At the DFT (r2SCAN) level, the tantalum vanadium oxide TaVO4 in No. 109 shows a calculated minimum direct band gap of 0.60 eV.